Simulation summary

We ran transition-state theory on HSE06-D3(BJ)//r2SCAN+rVV10 on the reaction O-TaCl4* + GeH4 → O-TaHCl3* + GeH3Cl (ligand swap with a co-reactant; following O-H* + TaCl5 → O-TaCl4* + HCl; the grafted Ta is bonded to one O and one OH of the surface) on hydroxylated α-cristobalite SiO2(101) with 4.9 single silanols per nm² (in-plane supercell area 1.63 nm²) (remark: not checked against measurements; the products lie above the transition state) and found that its log10 of the surface reaction rate constant in s⁻¹, starting from the adsorbed state, at 300 °C is 2.8 and its log10 of the surface reaction rate constant in s⁻¹, starting from the adsorbed state, at 400 °C is 4.1.

When the reaction Ge (second layer) + Si (top layer) → Ge (top layer) + Si (second layer) (direct exchange between the top two layers; the two bonded atoms swap places directly, with no adatom or vacancy to help) on H-covered Si(001)-2×1, strained by +3.0% in its plane (in-plane supercell area 2.51 nm²) is calculated with transition-state theory on HSE06-D3(BJ)//r2SCAN+rVV10 (remark: not checked against measurements), the base-10 logarithm of the barrier-crossing rate constant in s⁻¹ at 400 °C is -12.5, the base-10 logarithm of the barrier-crossing rate constant in s⁻¹ at 600 °C is -6.3, the base-10 logarithm of the barrier-crossing rate constant in s⁻¹ at 800 °C is -2.5 and the base-10 logarithm of the barrier-crossing rate constant in s⁻¹ at 1000 °C is 0.2.

We ran transition-state theory on HSE06-D3(BJ)//r2SCAN+rVV10 with a ωB97M-V cluster correction on the etch step (*N)3Si(NH2) + HF(g) + H2O(g) → (*N)2SiF(NH2) + *NH + H2O(g) (HF breaking the Si-N back bond, with H2O as the proton's relay) on amorphous Si3N4 with 4.3 NH2 and 4.3 NH per nm² (at the Si that starts bonded to N at 1.72, N at 1.75, N at 1.77 and N at 1.77 Å, whose 1.77 Å bond breaks, 1.16 nm² cell) (remark: r2SCAN+rVV10 missed its lab check on barriers; a lower path may exist; its edge-sharing tetrahedra may be unusually reactive; one patch of a glass that a learned potential made; one site of one small amorphous model; the surface is metastable, as it has a lower form) and found that its log10 k (k in s⁻¹, reaction from the adsorbed state, 25 °C) is -15.2, its log10 k (k in s⁻¹, reaction from the adsorbed state, 250 °C) is -2.9 and its log10 k (k in s⁻¹, reaction from the adsorbed state, 600 °C) is 3.7.

When the ligand transfer O* + NbCl5 → O-NbCl4* + Cl*, which hands Cl to a top Al atom (originally bonded to 3 O) on unmodified α-Al2O3(0001) surface (1.37 nm² slab cell) is calculated with transition-state theory on HSE06-D3(BJ)//r2SCAN+rVV10 (remark: not checked against measurements; a higher saddle may lie on the way), the log10 of the surface reaction rate constant in s⁻¹ at 150 °C, from the adsorbed state is 11.4, the log10 of the surface reaction rate constant in s⁻¹ at 250 °C, from the adsorbed state is 11.7 and the log10 of the surface reaction rate constant in s⁻¹ at 350 °C, from the adsorbed state is 11.8.

We ran transition-state theory on r2SCAN+rVV10 on the reaction Et* → CH2=CH2* + H* (ligand's decomposition on a metal; following C2H6 → Et* + H) on Cu(111) clean surface (in-plane supercell area 0.88 nm²) and found that its base-10 logarithm of the barrier-crossing rate constant in s⁻¹ at 100 °C is 4.7, its base-10 logarithm of the barrier-crossing rate constant in s⁻¹ at 200 °C is 6.4, its base-10 logarithm of the barrier-crossing rate constant in s⁻¹ at 300 °C is 7.5 and its base-10 logarithm of the barrier-crossing rate constant in s⁻¹ at 400 °C is 8.3.

We ran transition-state theory on r2SCAN+rVV10 on the reaction PH* → P* + H* (decomposition of an adsorbed fragment; the group's H moves to a surface Si atom that is two bonds from its site) bridging the two atoms of one dimer (Si and Si) on otherwise unpassivated Si(001)-(2×1) (in-plane supercell area 2.36 nm²) (remark: this method missed its lab check on barriers; the path was followed in a higher electronic state) and found that its base-10 logarithm of the barrier-crossing rate constant in s⁻¹ at 400 °C is 6.6, its base-10 logarithm of the barrier-crossing rate constant in s⁻¹ at 600 °C is 8.0, its base-10 logarithm of the barrier-crossing rate constant in s⁻¹ at 800 °C is 8.9 and its base-10 logarithm of the barrier-crossing rate constant in s⁻¹ at 1000 °C is 9.6.

When the reaction AlMe3 → AlMe2* + Me* (dissociative adsorption) on bare monoclinic HfO2(-111) (A_cell = 1.31 nm²) is calculated with transition-state theory on rev-vdW-DF2//r2SCAN+rVV10 (remark: r2SCAN+rVV10 missed its lab check on barriers), the base-10 logarithm of the forward reaction rate constant (s⁻¹) from the adsorbed complex at 100 °C is 5.8, the base-10 logarithm of the forward reaction rate constant (s⁻¹) from the adsorbed complex at 200 °C is 7.3, the base-10 logarithm of the forward reaction rate constant (s⁻¹) from the adsorbed complex at 300 °C is 8.3 and the base-10 logarithm of the forward reaction rate constant (s⁻¹) from the adsorbed complex at 400 °C is 9.0.

We ran transition-state theory on ωB97M-V//r2SCAN+rVV10 on the ligand transfer F* + Hacac → acac* + HF, which hands acac to a top Al atom (originally bonded to 4 F and 2 O) on AlOF in amorphous form (1.39 nm² slab cell) (remark: r2SCAN+rVV10 missed its lab check on barriers; a higher saddle may lie on the way; a lower path may exist; one site of one small amorphous model; the barrier may be largely the molecule's release from another site; the starting site has a lower form) and found that its log10 of the surface reaction rate constant in s⁻¹ at 150 °C, from the adsorbed state is -10.4, its log10 of the surface reaction rate constant in s⁻¹ at 250 °C, from the adsorbed state is -6.0 and its log10 of the surface reaction rate constant in s⁻¹ at 350 °C, from the adsorbed state is -2.9.